DFT results

reaction RuF3Cl(g) + e⁻ → RuF3⁻(g) + Cl(g) by B2GP-PLYP-D3(BJ)//ωB97X-D3(BJ) (remark: not checked against measurements; a ground state's spin is unsure) -> thermochemical threshold energy at 0 K -0.61 eV
AlMe2Cl adsorbed on amorphous HfO2 with 6.7 F per nm², associative (non-dissociative) adsorption at 0.84 nm⁻² by ωB97M-V//r2SCAN+rVV10 (remark: not checked against measurements; one small patch, and a learned potential made the glass; counts from the monomer, though the vapour can be largely dimers; the surface is metastable, as it has a lower form) -> adsorption energy (negative if bound) -2.09 eV
pseudomorphic Pd/Rh(100) by r2SCAN+rVV10 (remark: this method missed its lab check on wetting; this method wrongly makes the bulk metal magnetic) -> energy per atom to add monolayer 1 from the unstrained bulk metal (negative if it wets) -0.34 eV, energy per atom to add monolayer 2 from the unstrained bulk metal 0.00 eV, energy per atom to add monolayer 3 from the unstrained bulk metal 0.05 eV, change in surface energy from the first monolayer, against the bulk metal -0.77 J/m²
amorphous InGaZnO4, O atom (neighbours Ga at 1.84 Å (which has 3 O), In at 2.14 Å (6 O), In at 2.28 Å (6 O); 2.87 Å from the defect) at an O vacancy (charge +1; the missing O was bonded to 2 Ga and 1 Zn; nearest metals Ga at 1.8 Å, Ga at 1.8 Å, Zn at 2.4 Å, Ga at 3.9 Å and In at 3.9 Å) by HSE06 on r2SCAN geometries (remark: not checked against measurements; a learned potential made the glass; this form is never the stable one in HSE06) -> isotropic ¹⁷O hyperfine coupling -31.7 MHz, principal ¹⁷O hyperfine value (smallest in size) -16.6 MHz, principal ¹⁷O hyperfine value (middle in size) -17.4 MHz, principal ¹⁷O hyperfine value (largest in size) -61.1 MHz
Zn at the (221)[1-10] Σ9 STGB of fcc Cu, 1.3 at/nm² of solute by DFT-PBEsol (remark: the same calculation in r2SCAN missed its lab check) -> segregation energy from its most stable site in bulk Cu (negative if bound) (most stable site) -0.06 eV
Pd2Si (space group P-62m), F migration by the interstitial mechanism, in the slowest direction, within the (001) plane by r2SCAN + harmonic transition-state theory (remark: not checked against measurements) -> log10 of the diffusivity in m²/s (100 °C) -34.4, log10 of the diffusivity in m²/s (400 °C) -22.1, log10 of the diffusivity in m²/s (800 °C) -16.4, activation energy of diffusion (Arrhenius slope at 400 °C) 2.04 eV, log10 of the diffusion prefactor D0 in m²/s (400 °C) -6.8
gas-phase reaction Rh(iPr-amd)(chd) → Rh(chd) + iPr-amd, chd: 1,3-cyclohexadiene, iPr-amd: N,N'-diisopropylacetamidinato by ωB97M(2)//PBE0-D3(BJ) (remark: not checked against measurements; far from the other functionals; a structure keeps a stray imaginary mode) -> bond dissociation enthalpy at 298 K 448.2 kJ/mol
non-crystalline Si3N4 with 4.3 NH2 and 4.3 NH groups per square nanometre and MoO2Br grafted onto N by reaction of MoO2Br2 with a surface N-H group (HBr released), H2 adsorbed, surface cell area 1.16 nm², p = 10 Pa by transition-state theory on optB88-vdW//r2SCAN+rVV10 (remark: not checked against measurements; one patch of a glass that a learned potential made; the precursor's own reaction is doubtful; the slab has a lower form) -> log10 of the equilibrium fractional coverage by the intact molecule, ignoring reactions (250 °C) -7.2
amorphous SiO2/amorphous InGaZnO4 heterostructure, Zn atom (bonded to 3 O at 1.90 to 1.95 Å; 3.5 Å into the amorphous InGaZnO4 from the interface) in a stack by hybrid DFT (HSE06) (remark: one small model of the interface) -> intrinsic-atomic-orbital (IAO) charge of Zn (ground state) 1.51 e
Si–O bond cleavage in Si(OH)F2-OSiH3 (a cluster model of SiO2) by OH⁻ in aqueous solution, associative attack at 1 molar etchant, with 3 more water molecules included explicitly by ωB97M-V/SMD//B3LYP-D4 (remark: this method missed its lab check) -> Gibbs energy barrier at 25 °C (largest rise from the reactants or any minimum reached first) 62.2 kJ/mol, log10 of the Eyring rate per bond in s⁻¹ (25 °C, 1 mol/L of etchant) 1.9
gaseous NiF3, name: nickel trifluoride by B2GP-PLYP-D3(BJ)//ωB97X-D3(BJ) (remark: not checked against measurements; an electronic state is unsure; a ground state's spin is unsure) -> adiabatic ionization energy 13.70 eV
CoSi (space group P213), B substituting for Co in an off-center position by RPBE + defect scattering theory (remark: not checked against measurements; only the initial slope, as a whole at.% may add far less; may not be converged with the cell's size) -> residual resistivity in the dilute limit 1650 μΩ cm per at.%
reaction cyclo[C(CCH)CCHCHCH]* → cyclo[C(C)CCHCHCH]* + CH* on Al/Ni-terminated NiAl(110) by RPBE//rev-vdW-DF2 -> activation barrier from the adsorbed reactant 1.73 eV
gaseous SiH2Cl2, 10 Pa in 100 Pa N2 by unimolecular rate theory on ωB97M(2)//PBE0-D3(BJ) (remark: the same calculation in ωB97M-V missed its lab check on main-group rates) -> log10 of the total one-step unimolecular decomposition rate in s⁻¹ (100 °C) -28.6, log10 of the total one-step unimolecular decomposition rate in s⁻¹ (200 °C) -19.7, log10 of the total one-step unimolecular decomposition rate in s⁻¹ (300 °C) -14.0, log10 of the total one-step unimolecular decomposition rate in s⁻¹ (400 °C) -10.0, temperature at which the total one-step unimolecular decomposition rate reaches 0.01 s⁻¹ 785 °C
clean (111) surface of platinum, tricarbonyl(trimethylenemethane)ruthenium adsorbed on a full inhibitor layer of (dimethylamino)trimethylsilane (bound by SiMe3(NMe2) → SiC5H14N* + ½ H2; 1.8 per nm²), surface cell area 1.67 nm², p = 10 Pa by transition-state theory on r2SCAN+rVV10 (remark: not checked against measurements; it binds more strongly between the inhibitors; rates may be too high at low temperature; with estimated vibrations) -> log10 of the equilibrium fractional coverage by the intact molecule, ignoring reactions (250 °C) -9.2
the reaction CH3CCH* → CH3CC* + H* on Ru(10-15) by harmonic transition-state theory on rev-vdW-DF2 (remark: this method missed its lab check on barriers) -> log10 of the forward rate constant in s⁻¹ (200 °C) 12.4, log10 of the forward rate constant in s⁻¹ (300 °C) 12.6, log10 of the forward rate constant in s⁻¹ (400 °C) 12.7, log10 of the backward rate constant in s⁻¹ (300 °C, per site at unit coverages) 7.1, log10 of the reaction probability per collision from the gas (300 °C) 0.0
gas-phase reaction Zn(tBu)Cl → ZnHCl + Me2C=CH2 by ωB97M-V//PBE0-D3(BJ) (remark: not checked against measurements) -> reaction enthalpy at 298 K 71.3 kJ/mol, Gibbs energy of reaction at 298 K and 1 bar 23 kJ/mol, Gibbs energy of reaction at 500 K and 1 bar -11 kJ/mol, Gibbs energy of reaction at 700 K and 1 bar -45 kJ/mol
an isolated pair of neutral Na and Os atoms, lowest electronic state found, classical scattering by the repulsive part of the potential, by centre-of-mass energy by scalar-relativistic CCSD(T) (remark: not checked against measurements) -> momentum-transfer cross section (at 100 eV) 3.66 Å², momentum-transfer cross section (at 300 eV) 2.18 Å², momentum-transfer cross section (at 1000 eV) 1.12 Å²
gas-phase ion-pair formation e⁻ + TiCl(NMe2) → TiCl⁺ + NMe2⁻ + e⁻ by B2GP-PLYP-D3(BJ)//ωB97X-D3(BJ) (remark: not checked against measurements) -> thermochemical threshold energy at 0 K 10.13 eV
H/α-MoO3(010) (bare surface), surface coverage 0.77 /nm² by ωB97M-V//r2SCAN+rVV10 (remark: not checked against measurements) -> adsorption energy (negative if bound) -2.84 eV, adsorption energy (against half a free H2 molecule) -0.49 eV
H2O* + I* → HI* + OH* on Si-terminated tetragonal WSi2(112) by RPBE//rev-vdW-DF2 (remark: not checked against measurements) -> reaction energy (each species adsorbed separately) 0.34 eV
Ta(CH3)Cl4* → TaCl4* + CH3* on Al-terminated Al3Ta(110) by harmonic transition-state theory on r2SCAN+rVV10//rev-vdW-DF2 (remark: the same calculation in rev-vdW-DF2 missed its lab check on barriers) -> log10 of the forward rate constant in s⁻¹ (200 °C) 5.0, log10 of the forward rate constant in s⁻¹ (300 °C) 6.2, log10 of the forward rate constant in s⁻¹ (400 °C) 7.0
reaction Mo(N(CH3)2)4(g) + 8 HCOOH(g) → Mo(s) + 16 CO(g) + 20 H2(g) + 2 N2(g) by ωB97M-V with measured sublimation enthalpies (remark: this method missed its lab check) -> reaction enthalpy at 298 K 12.86 eV
α-Al2O3, Au dopant on an Al site (Au_Al), q = -2, Au displaced from the lattice site, without electron-phonon scattering, isotropic average by PBEsol (partly with r2SCAN force constants) + T-matrix and Boltzmann transport (remark: the same calculation in r2SCAN missed its lab check on dopants that give free carriers; the defect's scattering is probably a little low) -> threshold defect concentration (lowering the lattice thermal conductivity at 300 K by 10%) 1.2e+19 cm⁻³, threshold defect concentration (lowering the lattice thermal conductivity at 300 K by 50%) 1.9e+20 cm⁻³